crystal, symmetry, functional, remark, effective mass of electrons [m_e]
BaSbBiO6, P312, MS-PBEl, -, 0.53
BeZn2SeTe2, P3m1, TM, -, 0.15
YTlGeI6, P312, DFT-HSE06, -, 0.73
Ba4SbI4Cl, Immm, DFT-PBEsol, -, 0.44
K4Ca2Cd2Bi3Sb, Fmm2, DFT-r2SCAN, -, 0.09
CuAs3O8, C2/m, DFT-HSE06, doubtful: it relaxed to a cell whose proportions differ from the given one's by over 8%, 0.53
keutschite (AgCu2AsS4), -, TASK, -, 0.64
InB3N4, Cm, AM05, -, 0.36